Computed values

GGA-PBEsol run on alpha-LiGaO2 (R-3m), -1% uniaxial strain along [0001] finished: average Poisson strain = 0.108 %
r²SCAN run on AgIn (P3m1), +1.6% uniaxial strain along [0001] finished: average Poisson strain = -0.681 %
GGA-PBE run on Nb3W2Mo (P3m1), -1.6% uniaxial strain along [11-20] finished: average Poisson strain = 0.586 %
GGA-PBEsol run on PbSn4S5 (I4/mmm), +1% uniaxial strain along [001] finished: average Poisson strain = -0.094 %